Calculated properties

crystal & symmetry & system & functional & remark & result \\
\hline
trigonal SrCaNi$_3$(11-20) slab & P3m1 & 6.0 Å thick film & WC & doubtful: it includes the strain energy of another functional's geometry & surface energy per unit area 1.32 J/m2 \\
orthorhombic Rb$_2$PdBr$_3$I & Amm2 & - & PET-MAD-S 1.6+D3(BJ) (machine-learned potential) & - & Hill shear modulus 7.95 GPa; Hill-averaged Young's modulus 19.59 GPa; ω$_{max}$(Γ) of the simulation cell 243.2 cm⁻¹; Poisson's ratio (Hill) 0.233; v$_L$ (polycrystal) 2.367 km s⁻¹; v$_t$ (polycrystal) 1.397 km s⁻¹ \\
hexagonal YbPt$_2$B & P6$_2$22 & - & PET-OMat-S (machine-learned potential) & - & cell volume per atom 16.1 Å³/atom \\
rhombohedral Cd$_5$Se$_3$Te$_2$ & R3m & - & HSE06 & - & unit-cell parameter a 4.463 Å; unit cell dimension c 54.69 Å; ρ 5.566 g/cm³; average nearest-neighbour interatomic distance 2.694 Å; minimum nearest-neighbour distance 2.654 Å \\
TaW3Se8 & Pmm2 & - & LDA & - & density of states within about 0.4 eV of the Fermi energy 0.292 states/eV per atom \\
rhombohedral HfTa$_2$NbC$_4$ & R3m & substitutional W on the Hf site, site fraction 1/4 & PBEsol & - & density of states within about 0.4 eV of the Fermi energy 0.318 states/eV per atom \\
Mg3S2Se & Cm & - & mBJ & - & hole effective mass m$_h$* harmonically averaged over directions 0.896 m_e \\
Y2C & - & (10-11) film, about 9 Å thick & LDA & - & density of states within about 0.2 eV of the Fermi energy 1.045 states/eV per atom \\